Simulation summary

1. beta-Ti3Au (space group Pm-3n), V substituting for Au, 1 in 8: r²SCAN lattice parameter a 5.082 Å, ⟨d⟩ from the doped site to its 12 NNs 2.797 Å, relative change in volume per atom -0.142 %
2. AgZn₇Ga₄ (space group P3̄m1), Mg substitutional on Ag, on 1 of 4 sublattice sites: BEEF-vdW (remark: doubtful: it includes the strain energy of another functional's geometry) ΔE_sub -0.28 eV
3. LaIr2Ge2 (space group P4/nmm), (100) surface, 6.4 Å film: HSE06 (remark: doubtful: it includes the strain energy of another functional's geometry) surface energy per unit area 1.46 J m⁻²
4. HfSbTe (space group Immm): AM05 density of states within about 0.2 eV of the Fermi energy 0.169 states/eV per atom
5. Ca₂Cu₄ZnGe₃ (space group P4̄m2): r2SCAN+D3(BJ) density of states within about 0.4 eV of the Fermi energy 0.368 states/eV per atom
6. ZrSnPtS₆ (space group P3m1), As substitutional on S (site 2 of 6), on 1 of 24 sublattice sites: r2SCAN+D3(BJ)-ATM theoretical widest gap in the density of states around E_F 0.432 eV, theoretical gap between the highest occupied and lowest unoccupied levels 0.000 eV
7. Mg₂AuAg (space group Fm3̄m), Cd substitutional on Mg, on 1 of 16 sublattice sites: AM05 density of states within about 0.4 eV of the Fermi energy 0.274 states/eV per atom
8. B₄P₂AsSb (space group P4̄m2), neutral P vacancy, supercell size: 32 atoms: HSE06 theoretical gap between the highest occupied and lowest unoccupied levels 0.000 eV